Simulation summary

fluorinated α-phase Al2O3(0001) with 15.3 F per square nanometre, ligand transfer F* + GeCl4 → Cl* + GeFCl3, which hands Cl to a top Al atom (originally bonded to 3 O and 3 F), surface area of 1.37 nm² per cell by r2SCAN+rVV10 (remark: a surface atom is also pulled from its site; the product has a lower form) => reaction ZPE change, ΔZPE_rxn (separated products minus separated reactants) -0.02 eV
cubic diamond (carbon), interstitial Co atom, net charge -1 e by hybrid DFT (HSE06) (remark: from a small supercell, whose images affect the defect strongly) => distance between Co and its 3 nearest C neighbours 1.72 angstrom, k_stretch(Co–C) for the 3 nearest C atoms 28.0 eV/Å², distance from Co to each of its 4th through 6th closest C neighbors 1.77 angstrom, k_stretch(Co–C) for the 4th–6th nearest C 22.4 eV/Å², separation between cobalt and its 7th closest neighboring carbon atom 2.00 angstrom, spring constant along the line from cobalt to the 7th closest carbon atom 8.7 eV/Å²
amorphous In-Ga oxide (In:Ga = 1:1), O atom (neighbours Ga at 1.84 Å (which has 3 O), Ga at 1.88 Å (4 O), In at 2.10 Å (5 O); 3.09 Å from the defect) at an O vacancy (charge +1; the missing O was bonded to 3 Ga; nearest metals Ga at 1.8 Å, Ga at 2.5 Å, Ga at 2.7 Å, In at 3.0 Å and Ga at 3.3 Å) by LAK on r2SCAN geometries (remark: a learned potential made the glass; it may ionize in a larger cell; this form is never the stable one in HSE06) => atomic s spin population ρs in the PAW sphere 0.009 electrons, α minus β p-electron population in the atom's PAW sphere 0.036 electrons
(10-10) surface of GaN with one OH bonded to each outermost gallium atom and one H to each outermost nitrogen atom, etch step *NH + HCl(g) → Cl (on 1 Ga) + *NH-H (HCl splitting its H-Cl bond), simulation cell of 0.99 nm² by rev-vdW-DF2//r2SCAN+rVV10 (remark: not checked against measurements) => product energy relative to the separated reactants 0.96 eV
the reaction CH2C* + O* → CHC* + OH* on Mo(111) by r2SCAN+rVV10//rev-vdW-DF2 (remark: not checked against measurements) => reaction energy for separately adsorbed reactants and products -0.18 eV
Lu4NiGa12 intermetallic in Im-3m, cubic, relaxed using the r2SCAN functional by DFT (PBEsol) => ρ₀λ product (constant mean free path approximation) 33.1 ×10⁻¹⁶ Ω m²
polar orthorhombic (Pca21) HfO2 with Al on 3.12% of the cation sites, Sc on 3.12% of the cation sites and compensating vacancies on 1.56% of the O sites, stress-free, one quasi-random Hf30AlScO63 cell, uniform polarization reversal with the polar and spacer layers swapping roles by DFT (PBEsol) (remark: not checked against measurements) => energy of the switched state relative to the initial state, with the dopant sites unchanged 10.4 meV per formula unit, switched charge density along c divided by two (Ps) 50.5 μC/cm²
4H-silicon carbide, C interstitial, net magnetization 2 μB (q = 0), 1 μB (q = -1), metastable geometry for q = 0 by HISS (remark: such values missed their lab check) => emission linewidth at 0 K for hole capture by the -1 charge state 0.52 eV
ordered Hf0.5Zr0.5O2 in Pc, monoclinic, Hf-site Si, ordered alloy, lowest-energy configuration for each charge state by DFT (r2SCAN) (remark: not checked against measurements) => defect relaxation volume for q = 0 6.9 Å³, slope of the defect formation energy versus biaxial strain in the (001) plane (tensile positive) for charge state 0 -137 meV/%, slope of defect formation energy vs. axial tensile strain, uniaxial stress in the [100] direction, q = 0 -67 meV/%
amorphous HfO2 on amorphous Al2O3, O atom (bonded to 3 Hf at 2.05 to 2.19 Å; 5.0 Å from the defect's centre; 4.3 Å into the amorphous HfO2 from the interface) at an O vacancy (charge +2; 1.7 Å into the amorphous HfO2 from the interface) in a stack by r2SCAN ΔSCF on HSE06 geometries (remark: atoms' shifts narrowly missed their lab check; one small model of the interface; includes a wider rearrangement of the stack) => O 1s binding energy shift relative to the average inside the defect-free amorphous HfO2 0.78 eV
layer of Cl adatoms on the (211) surface of Rh, in-plane cell area 1.07 nm² by rev-vdW-DF2 (remark: the surface itself rearranges) => Φ at 11.2 adsorbates per nm² 6.29 eV, Bader net charge per adsorbed species (mean) at 11.2/nm² -0.32 e, Φ at 12.2 adsorbates per nm² 6.69 eV, Bader net charge per adsorbed species (mean) at 12.2/nm² -0.31 e, Φ at 13.1 adsorbates per nm² 6.22 eV, Bader net charge per adsorbed species (mean) at 13.1/nm² -0.31 e
isolated neutral Ar–Ba atom pair, ΔE = E_pair − ΣE_atom, lowest electronic state identified by scalar-relativistic PBE0 (remark: not checked against measurements) => interatomic potential energy U(r) at r = 0.6 Å 997.1 eV, interatomic potential energy U(r) at r = 0.7 Å 606.5 eV, interatomic potential energy U(r) at r = 0.8 Å 395.8 eV, interatomic potential energy U(r) at r = 0.9 Å 269.7 eV, interatomic potential energy U(r) at r = 1 Å 188.5 eV, interatomic potential energy U(r) at r = 1.1 Å 132.0 eV
a free-standing (-111) film of 6 cation layers cut from monoclinic (P21/c) HfO2, bare, doped with 1 Ba for Hf and 1 O vacancy per 44 Å² cell, dopants in the second cation layer by LDA on r2SCAN+rVV10 geometries (remark: not checked against measurements) => solution energy (taking up rock-salt BaO and giving off monoclinic HfO2) 1.431 eV per Ba, ΔE_vac(doped) − ΔE_vac(undoped) with ΔE_vac taken as dopant-side face minus far face -0.55 eV
NbAs (niobium arsenide) in I41md, tetragonal, free-standing (100) nanofilm (thickness 0.69 nm), 4-layer slab by DFT (r2SCAN) (remark: this method missed its lab check on elements' work functions) => workfunction ϕ 4.66 eV
non-crystalline In–Ga–Zn oxide with [In]:[Ga]:[Zn] = 2:2:1, In atom (bonded to 6 O; 3.49 Å from the defect) at interstitial H (charge +1; as a hydroxyl; nearest metals Zn at 2.4 Å, In at 2.6 Å, In at 2.7 Å, Zn at 2.8 Å and Ga at 2.9 Å) by DFT (r2SCAN) (remark: not checked against measurements; a learned potential made the glass; without the cell's charged background, about 0.2 eV higher per unit of positive charge; with the core hole its sign may differ) => initial-state In 1s core-level binding energy shift relative to the In average in the defect-free film 0.13 eV, In 1s BE shift (initial state only, same atom, defective minus pristine) 0.21 eV
β-gallium oxide in C2/m, monoclinic, Ga-site Au, lowest-energy structure taken separately for each charge by DFT (r2SCAN) (remark: not checked against measurements) => E(0/+) - E_VBM 1.38 eV, linear pressure coefficient of ε(+1/0) − E_VBM 16 meV/GPa, ∂(E_CBM − ε(+1/0))/∂P 29 meV/GPa
AlN(0001), with NH2 on three in four of the top Al atoms and NH3 on the rest, carrying the product of N-H* + RuO4 → N-RuO3(OH)*, reaction RuO3(OH)* + H2 → (RuO3(OH)·H2)* (with its H-H bond parted), A = 1.00 nm² per cell by rev-vdW-DF2//r2SCAN+rVV10 (remark: not checked against measurements; a structure isn't fully relaxed; the polar slab has an unscreened field; the reference surface relaxed to a lower form; the surface rearranged as it relaxed) => energy change from isolated reactants to adsorbed products, surface annealed -2.03 eV
HfO2/Si(001) interface, O vacancy (charge +1; spin moment 1 μB; 0.9 Å into the amorphous HfO2 from the interface; nearest its centre are Si at 1.7 Å, Hf at 2.0 Å and O at 2.4 Å) in a stack by PBEsol on HSE06 geometries (remark: atoms' shifts narrowly missed their lab check; one small model of the interface) => initial-state shift in the 2p binding energy of one silicon atom caused by the defect centered 3.0 Å away 0.43 eV, initial-state shift in the 1s binding energy of one oxygen atom caused by the defect centered 3.4 Å away 0.20 eV, initial-state shift in the 1s binding energy of one oxygen atom caused by the defect centered 3.5 Å away 0.29 eV, initial-state shift in the 4f binding energy of one hafnium atom caused by the defect centered 3.5 Å away 0.01 eV, initial-state shift in the 1s binding energy of one oxygen atom caused by the defect centered 3.6 Å away 0.23 eV, defect-induced O 1s core-level binding energy shift (initial-state approximation, single atom at 3.7 Å from the defect centre, lower-valued of 2 groups there) 0.09 eV
gaseous ReI4, name: rhenium tetraiodide by ωB97M-V//ωB97X-D3(BJ) => change in electronic energy from quartet to doublet 0.18 eV
Cl-covered Si(001)-2×1 with rebonded SB steps, reaction SiH4(g) + Cl* → SiH3* + HCl(g) (exchange with a surface group; the two bonds swap partners) at a surface Si atom that is rebonded to a step, A = 4.73 nm² per surface cell by HSE06-D3(BJ)//r2SCAN+rVV10 (remark: not checked against measurements) => precursor-state adsorption energy before reaction (negative = bound) -0.32 eV, energy change on going from the separated reactants to the separated products 0.46 eV, E(adsorbed products) − E(separated reactants), before desorption 0.38 eV, desorption energy of the gaseous product 0.07 eV
gas-phase dissociative electron attachment e⁻ + MoCpMe2 → MoCpMe + CH3⁻ by PBE0-D3(BJ)//ωB97X-D3(BJ) (remark: not checked against measurements; a ground state's spin is unsure) => thermochemical threshold Eth(0 K) 2.40 eV
the antiphase boundary on (1 1 0) with displacement vector 1/2[1 -1 0] in L12 Al3Li by DFT (r2SCAN) => area-normalised excess volume 0.04 angstrom, minimum Li-Li internuclear distance 2.95 angstrom, minimum Li–Al separation 2.79 angstrom, minimum Al-Al internuclear distance 2.81 angstrom
gaseous Sb(OH)3, name: trihydroxoantimony by ωB97M-V//ωB97X-D3(BJ) => O 2p character of the vertically ionized orbital 48 %, Sb 5p character of the vertically ionized orbital 25 %, Sb 5s character of the vertically ionized orbital 22 %, RMS radius of the orbital vacated by vertical ionization 1.8 angstrom
reaction (Cp)* → CHCHCHCHCH* on Si-terminated NbSi2(10-12) by harmonic transition-state theory on rev-vdW-DF2 (remark: this method missed its lab check on barriers) => log10(kf/s⁻¹) at 200 °C 0.1, log10(kf/s⁻¹) at 300 °C 2.3, log10(kf/s⁻¹) at 400 °C 3.8, log₁₀ of the backward rate constant kb (s⁻¹) at 300 °C -0.2
non-crystalline In–Ga–Zn oxide with [In]:[Ga]:[Zn] = 3:2:1, In atom (bonded to 6 O; 2.94 Å from the defect) at an O vacancy holding two H (charge +2; as one H on metal and a hydroxyl; the missing O was bonded to 2 In, 1 Ga and 1 Zn; nearest metals Ga at 1.9 Å, Zn at 2.4 Å, In at 2.7 Å, In at 3.0 Å and In at 3.7 Å) by HSE06 on r2SCAN geometries (remark: such values missed their lab check, which had only other elements; a learned potential made the glass) => ¹¹⁵In C_Q 181 MHz
bare Ru(0001) slab, reaction [C2H5O]* + Hf(NEtMe)4 → NEtMe* + [C2H5O]Hf(NEtMe)3 (Hf(NEtMe)4 = tetrakis(ethylmethylamido)hafnium) at a full inhibitor layer of ethanol (bound by EtOH → C2H5O* + ½ H2; 5.7 per nm²), less one molecule per cell,, A = 1.57 nm² per cell by r2SCAN+rVV10 (remark: not checked against measurements; the separated products may be too high) => ΔEr for non-interacting reactants going to non-interacting products 0.69 eV
CH3CHCH2 on Ni(111) by r2SCAN+rVV10//rev-vdW-DF2 (remark: the same calculation in rev-vdW-DF2 missed its lab check) => adsorption energy (negative values indicate binding) -1.31 eV, reaction energy of formation from gaseous CH4 and gaseous H2 1.86 eV
gaseous Te(SiH3)Cl, name: chloro(silyl)tellurium by binary-encounter-Bethe (BEB) theory on Hartree-Fock orbitals with an ωB97M-V threshold (remark: not checked against measurements) => total electron impact ionisation cross-section at 70 eV 12.5 Å², total electron impact ionisation cross-section at 100 eV 11.5 Å², total electron impact ionisation cross-section at 200 eV 8.48 Å², total electron impact ionisation cross-section at 500 eV 4.69 Å², total electron impact ionisation cross-section at 1000 eV 2.77 Å²
wz-Al0.67Sc0.33N:Zn,Ti with 8.33% Zn and 8.33% Ti as percentages of all cation sites, zero pressure, one Al24Sc16Ti4Zn4N48 SQS, single-domain state by DFT (LDA) (remark: not checked against measurements; functionals disagree widely) => piezoelectric constant e33 4.17 C/m²
amorphous Ga-Zn-O with Ga:Zn = 1:2, Zn atom (bonded to 4 O at 1.90 to 2.03 Å), pristine, quenched model 2 by DFT (r2SCAN) (remark: such values missed their lab check; a learned potential made the glass) => electric quadrupole interaction constant C_Q(⁶⁷Zn) 20.2 MHz, quadrupolar asymmetry parameter ηQ 0.78
B-tantalum pentoxide in C2/c, monoclinic, Ta-site Rh by hybrid DFT (HSE06) (remark: this charge state isn't settled) => d_min(Rh–O), q = 0 1.75 angstrom, off-center displacement of Rh (charge state 0) 0.14 angstrom, d_min(Rh–O), q = -1 1.86 angstrom, off-center displacement of Rh (charge state -1) 0.16 angstrom, d_min(Rh–O), q = -2 1.95 angstrom, off-center displacement of Rh (charge state -2) 0.19 angstrom
Si0.5Ge0.5(100)-(2×1), with one Cl on each dimer atom, after adsorbing 13.1 O per nm², removal of one surface atom as GeO(g), 1.23 nm² cell by HSE06//r2SCAN+rVV10 (remark: not checked against measurements; a rebuilt layer, which a real surface needn't reach; an upper bound; one random arrangement of the alloy) => removal energy at the easiest site found, with any ligands taken from the surface 4.21 eV